Relaxed structures from a DFT study of Mg on Hf's site next to interstitial Li in HfO2 (P21/c)

They can include metastable forms and reference structures, such as a clean host or a free molecule. Learned potentials proposed many of the starting structures, and made any amorphous part.

A periodic cell (Hf47LiMgO96, charge -1), relaxed in HSE06:
145
Lattice="-4.2463 10.3485 -5.2284 4.2463 10.3485 5.2284 11.134 -5.1742 -5.2284" pbc="T T T"
Hf 7.771 7.564 -8.923
O 6.252 6.405 -7.991
O 6.74 9.118 -7.786
O 6.683 3.916 -7.714
Mg 5.18 7.954 -7.075
O 8.51 1.733 -7.038
O 3.371 6.907 -7.013
O 8.537 6.893 -7.046
Hf 5.114 2.81 -6.753
Hf -0.01 7.975 -6.754
Hf 7.343 0.216 -6.315
Hf 2.218 5.405 -6.337
Hf 7.288 5.454 -6.313
Hf 2.299 10.514 -6.299
Hf 7.308 10.516 -6.323
O 9.086 -0.832 -6.079
O 3.922 4.293 -6.012
O 9.027 4.321 -6.025
O 3.966 9.401 -5.992
O -1.199 9.47 -6.026
O 9.075 9.483 -6.035
O 10.897 -3.838 -5.359
O 5.767 1.341 -5.344
O 10.903 1.349 -5.337
O 0.632 6.5 -5.319
O 10.897 6.517 -5.341
O 5.722 6.562 -5.31
O 0.665 11.664 -5.344
O 5.766 11.695 -5.342
O 10.904 11.689 -5.346
Li 3.905 7.557 -5.199
O 6.243 3.858 -5.105
O 1.118 9 -5.101
O 6.366 9.126 -5.003
O 8.091 0.897 -4.444
O 2.969 6.102 -4.442
O 8.08 6.086 -4.442
O -2.162 11.232 -4.441
O 2.976 11.214 -4.42
O 8.12 11.267 -4.446
Hf -0.458 10.149 -4.154
Hf 4.717 10.123 -4.165
Hf 9.805 -0.22 -4.14
Hf 4.697 4.953 -4.135
Hf 9.779 4.973 -4.146
Hf 9.795 10.142 -4.146
Hf 9.81 15.314 -4.134
Hf 6.903 2.367 -3.701
Hf 12.019 2.367 -3.694
Hf 12.017 7.549 -3.699
Hf 6.89 7.579 -3.718
Hf 1.784 12.711 -3.708
Hf 6.914 12.718 -3.709
Hf 12.026 12.729 -3.698
Hf 1.681 7.542 -3.649
O 8.601 -1.689 -3.535
O 3.512 8.555 -3.479
O 3.487 3.476 -3.405
O 8.606 3.483 -3.406
O -1.628 8.638 -3.412
O 8.634 8.648 -3.4
O -1.614 13.801 -3.422
O 3.495 13.81 -3.417
O 8.617 13.826 -3.401
O 5.338 1.259 -2.737
O 10.436 1.271 -2.727
O 0.167 6.413 -2.707
O 5.322 6.426 -2.713
O 10.451 6.433 -2.727
O 0.212 11.599 -2.728
O 5.345 11.611 -2.728
O 10.46 11.604 -2.729
O 5.298 16.776 -2.719
O 5.8 -1.256 -2.494
O 0.682 3.915 -2.511
O 5.81 3.918 -2.496
O 10.931 3.925 -2.499
O 0.674 9.087 -2.487
O 5.772 9.088 -2.469
O 10.945 9.091 -2.496
O 0.691 14.267 -2.501
O 5.81 14.273 -2.506
O 2.525 1.705 -1.821
O 7.659 1.699 -1.82
O 12.763 1.705 -1.825
O 2.495 6.883 -1.81
O 7.644 6.891 -1.814
O 12.766 6.892 -1.811
O 2.521 12.061 -1.814
O 7.653 12.052 -1.821
O 2.514 17.238 -1.81
Hf -0.896 2.807 -1.533
Hf 4.249 2.786 -1.526
Hf 9.37 2.806 -1.528
Hf -0.928 7.998 -1.503
Hf 4.226 7.961 -1.527
Hf 9.361 7.981 -1.521
Hf -0.892 13.158 -1.531
Hf 4.243 13.151 -1.535
Hf 1.33 0.218 -1.087
Hf 1.324 5.376 -1.073
Hf 6.467 5.398 -1.088
Hf 11.586 5.393 -1.079
Hf 1.332 10.571 -1.08
Hf 6.458 10.567 -1.086
Hf 1.331 15.739 -1.087
O 3.054 4.293 -0.801
O 8.176 4.3 -0.797
O 13.304 4.3 -0.804
O 3.047 9.472 -0.819
O 8.165 9.469 -0.791
O 3.052 14.649 -0.806
O 4.886 6.507 -0.114
O 10.017 6.508 -0.108
O 4.886 11.677 -0.118
O 0.243 3.842 0.086
O 5.369 3.836 0.113
O 10.495 3.849 0.113
O 0.22 9.033 0.119
O 5.356 9.015 0.125
O 10.482 9.029 0.114
O 0.246 14.197 0.116
O 5.363 14.186 0.112
O 0.24 19.372 0.12
O 2.077 6.043 0.8
O 12.327 6.036 0.808
O 7.199 6.054 0.801
O 2.073 11.219 0.8
O 7.206 11.233 0.794
O 2.073 16.395 0.806
Hf 3.796 4.953 1.084
Hf 8.925 4.967 1.087
Hf 3.792 10.132 1.086
Hf 8.925 10.136 1.092
Hf 3.784 15.294 1.082
Hf 6.017 7.55 1.534
Hf 6.024 12.725 1.526
Hf 11.181 7.559 1.558
O 2.607 8.634 1.805
O 7.728 8.648 1.825
O 2.614 13.79 1.797
O 4.448 6.427 2.498
O 4.452 11.602 2.491
O 4.915 9.091 2.733
Hf 3.334 7.969 3.7

A periodic cell (Hf47LiMgO96, charge -1), relaxed in DD-r2SCAN (22% exact exchange):
145
Lattice="-4.2408 10.328 -5.2028 4.2408 10.328 5.2028 11.0645 -5.164 -5.2028" pbc="T T T"
Hf 7.705 7.549 -8.879
O 6.192 6.39 -7.947
O 6.635 3.908 -7.682
O 6.688 9.099 -7.75
O 8.433 1.748 -6.985
O 3.328 6.906 -6.969
O 8.463 6.896 -6.995
Mg 5.135 7.937 -7.038
Hf 5.072 2.799 -6.72
Hf -0.028 7.955 -6.72
Hf 7.288 0.21 -6.284
Hf 2.189 5.391 -6.307
Hf 7.232 5.438 -6.283
Hf 2.268 10.487 -6.269
Hf 7.254 10.491 -6.293
O 9.039 -0.812 -6.068
O 3.898 4.299 -5.998
O 8.979 4.329 -6.012
O 3.94 9.39 -5.978
O -1.196 9.469 -6.013
O 9.027 9.482 -6.023
O 10.823 -3.83 -5.327
O 5.717 1.338 -5.312
O 10.828 1.346 -5.306
O 0.608 6.487 -5.288
O 10.823 6.503 -5.31
O 5.672 6.55 -5.282
O 0.641 11.641 -5.313
O 5.717 11.671 -5.311
O 10.83 11.666 -5.314
Li 3.873 7.536 -5.172
O 6.204 3.846 -5.085
O 1.104 8.979 -5.081
O 6.324 9.101 -4.986
O 8.025 0.871 -4.404
O 2.936 6.078 -4.41
O 8.013 6.051 -4.402
O -2.178 11.189 -4.402
O 2.936 11.17 -4.382
O 8.055 11.224 -4.407
Hf 9.748 -0.219 -4.119
Hf 4.664 4.945 -4.115
Hf 9.721 4.964 -4.126
Hf -0.466 10.13 -4.133
Hf 4.683 10.102 -4.144
Hf 9.737 10.123 -4.126
Hf 9.752 15.286 -4.113
Hf 6.857 2.363 -3.683
Hf 11.948 2.365 -3.677
Hf 11.947 7.536 -3.682
Hf 6.845 7.565 -3.7
Hf 1.764 12.687 -3.69
Hf 6.868 12.695 -3.691
Hf 11.955 12.705 -3.68
Hf 1.661 7.529 -3.631
O 8.568 -1.712 -3.539
O 3.492 8.524 -3.472
O 3.472 3.451 -3.404
O 8.569 3.453 -3.406
O -1.616 8.599 -3.413
O 8.596 8.609 -3.401
O -1.603 13.753 -3.422
O 3.483 13.761 -3.417
O 8.579 13.777 -3.402
O 5.298 1.252 -2.717
O 10.373 1.264 -2.709
O 0.153 6.398 -2.689
O 5.283 6.409 -2.695
O 10.386 6.416 -2.708
O 0.198 11.573 -2.71
O 5.305 11.583 -2.71
O 10.394 11.577 -2.71
O 5.26 16.738 -2.701
O 5.771 -1.255 -2.487
O 0.678 3.909 -2.502
O 5.782 3.909 -2.489
O 10.877 3.917 -2.492
O 0.668 9.071 -2.479
O 5.743 9.069 -2.462
O 10.89 9.073 -2.489
O 0.687 14.239 -2.494
O 5.781 14.244 -2.499
O 2.494 1.72 -1.795
O 7.604 1.711 -1.794
O 12.682 1.72 -1.798
O 2.466 6.886 -1.784
O 7.587 6.895 -1.787
O 12.684 6.898 -1.784
O 7.597 12.045 -1.794
O 2.491 12.055 -1.787
O 2.483 17.221 -1.783
Hf -0.895 2.796 -1.524
Hf 4.225 2.776 -1.517
Hf 9.321 2.795 -1.519
Hf 4.203 7.941 -1.518
Hf -0.927 7.978 -1.494
Hf 9.312 7.96 -1.513
Hf -0.89 13.127 -1.523
Hf 4.22 13.121 -1.526
Hf 1.319 0.213 -1.082
Hf 1.314 5.361 -1.068
Hf 6.431 5.382 -1.083
Hf 11.525 5.377 -1.075
Hf 1.321 10.545 -1.075
Hf 6.422 10.541 -1.081
Hf 1.321 15.703 -1.081
O 3.05 4.302 -0.813
O 8.148 4.309 -0.81
O 13.251 4.31 -0.818
O 3.043 9.47 -0.829
O 8.138 9.468 -0.804
O 3.049 14.638 -0.818
O 4.856 6.494 -0.107
O 9.962 6.496 -0.103
O 4.856 11.654 -0.112
O 0.249 3.831 0.083
O 5.35 3.825 0.108
O 10.45 3.837 0.107
O 0.226 9.011 0.114
O 5.337 8.994 0.12
O 10.438 9.007 0.109
O 0.252 14.165 0.11
O 5.345 14.156 0.107
O 0.245 19.329 0.115
O 2.056 6.011 0.814
O 7.153 6.02 0.815
O 12.255 6.001 0.819
O 2.052 11.176 0.814
O 7.16 11.189 0.808
O 2.051 16.341 0.82
Hf 3.782 4.944 1.08
Hf 8.887 4.958 1.082
Hf 3.779 10.113 1.082
Hf 8.887 10.117 1.087
Hf 3.771 15.265 1.078
Hf 5.991 7.536 1.526
Hf 11.132 7.543 1.549
Hf 5.998 12.701 1.518
O 2.615 8.595 1.779
O 7.709 8.609 1.799
O 2.622 13.741 1.771
O 4.428 6.411 2.492
O 4.432 11.577 2.485
O 4.906 9.074 2.715
Hf 3.331 7.949 3.683

A periodic cell (Hf47LiMgO96, charge -1), relaxed in r2SCAN:
145
Lattice="-4.2421 10.3633 -5.2226 4.2421 10.3633 5.2226 11.0983 -5.1817 -5.2226" pbc="T T T"
Hf 7.737 7.57 -8.916
O 6.215 6.412 -7.979
O 6.721 9.131 -7.778
O 6.666 3.923 -7.709
Mg 5.162 7.966 -7.062
O 8.466 1.754 -7.01
O 3.347 6.929 -6.994
O 8.495 6.92 -7.019
Hf 5.096 2.815 -6.743
Hf -0.015 7.987 -6.744
Hf 7.313 0.215 -6.31
Hf 2.2 5.414 -6.333
Hf 7.258 5.461 -6.308
Hf 2.284 10.528 -6.294
Hf 7.279 10.531 -6.319
O 9.067 -0.816 -6.092
O 3.915 4.315 -6.023
O 9.008 4.344 -6.037
O 3.958 9.423 -6.002
O -1.191 9.502 -6.039
O 9.056 9.515 -6.048
O 10.853 -3.842 -5.35
O 5.735 1.344 -5.335
O 10.858 1.352 -5.328
O 0.613 6.509 -5.31
O 10.852 6.526 -5.333
O 5.692 6.576 -5.307
O 0.647 11.682 -5.335
O 5.735 11.711 -5.333
O 10.86 11.706 -5.337
Li 3.886 7.562 -5.186
O 6.23 3.859 -5.102
O 1.118 9.008 -5.098
O 6.349 9.131 -5.006
O 8.052 0.875 -4.419
O 2.948 6.096 -4.423
O 8.041 6.072 -4.416
O -2.173 11.227 -4.416
O 2.952 11.209 -4.396
O 8.083 11.262 -4.42
Hf 4.702 10.133 -4.158
Hf 9.779 -0.224 -4.134
Hf 4.683 4.957 -4.129
Hf 9.752 4.976 -4.139
Hf -0.459 10.16 -4.147
Hf 9.769 10.153 -4.14
Hf 9.783 15.333 -4.127
Hf 6.877 2.366 -3.699
Hf 11.98 2.368 -3.692
Hf 6.866 7.587 -3.716
Hf 11.978 7.556 -3.697
Hf 1.771 12.725 -3.706
Hf 6.888 12.733 -3.707
Hf 11.987 12.744 -3.696
O 8.59 -1.716 -3.551
Hf 1.666 7.55 -3.645
O 3.503 8.555 -3.486
O 3.484 3.462 -3.42
O 8.592 3.465 -3.421
O -1.616 8.629 -3.427
O 8.62 8.638 -3.417
O -1.603 13.8 -3.437
O 3.494 13.809 -3.433
O 8.603 13.824 -3.417
O 5.311 1.256 -2.73
O 10.397 1.267 -2.721
O 0.153 6.418 -2.701
O 5.296 6.431 -2.709
O 10.411 6.437 -2.721
O 0.199 11.612 -2.722
O 5.318 11.623 -2.722
O 10.42 11.616 -2.723
O 5.271 16.795 -2.713
O 5.792 -1.258 -2.494
O 0.687 3.922 -2.51
O 5.802 3.924 -2.496
O 10.91 3.931 -2.499
O 0.677 9.102 -2.486
O 5.764 9.101 -2.471
O 10.923 9.105 -2.496
O 0.696 14.288 -2.502
O 5.802 14.294 -2.506
O 2.505 1.726 -1.799
O 7.626 1.718 -1.799
O 12.716 1.725 -1.802
O 2.476 6.909 -1.789
O 7.61 6.919 -1.792
O 12.719 6.921 -1.789
O 2.502 12.096 -1.792
O 7.619 12.088 -1.799
O 2.494 17.28 -1.788
Hf -0.893 2.811 -1.529
Hf 4.24 2.79 -1.521
Hf 9.347 2.81 -1.523
Hf -0.925 8.01 -1.498
Hf 4.216 7.974 -1.522
Hf 9.338 7.992 -1.517
Hf -0.888 13.177 -1.527
Hf 4.233 13.17 -1.53
Hf 1.323 0.218 -1.088
Hf 1.317 5.384 -1.074
Hf 6.446 5.405 -1.089
Hf 11.552 5.4 -1.08
Hf 1.324 10.586 -1.081
Hf 6.437 10.582 -1.087
Hf 1.324 15.761 -1.088
O 3.057 4.316 -0.818
O 8.166 4.324 -0.816
O 13.281 4.324 -0.823
O 3.049 9.502 -0.834
O 8.156 9.5 -0.81
O 3.055 14.688 -0.823
O 4.863 6.517 -0.111
O 9.982 6.519 -0.105
O 4.863 11.694 -0.115
O 0.252 3.843 0.085
O 5.366 3.837 0.11
O 10.478 3.849 0.11
O 0.23 9.041 0.117
O 5.352 9.024 0.122
O 10.465 9.038 0.112
O 0.256 14.213 0.113
O 5.359 14.203 0.11
O 0.25 19.395 0.117
O 2.061 6.03 0.819
O 7.17 6.04 0.82
O 12.285 6.023 0.824
O 2.057 11.214 0.819
O 7.177 11.228 0.813
O 2.057 16.397 0.825
Hf 3.791 4.956 1.085
Hf 8.907 4.97 1.088
Hf 3.788 10.143 1.088
Hf 8.907 10.147 1.093
Hf 3.779 15.312 1.083
Hf 6.001 7.557 1.53
Hf 6.008 12.74 1.522
Hf 11.152 7.565 1.552
O 2.616 8.625 1.784
O 7.722 8.639 1.804
O 2.622 13.788 1.776
O 4.431 6.432 2.498
O 4.435 11.615 2.492
O 4.917 9.105 2.727
Hf 3.334 7.981 3.698
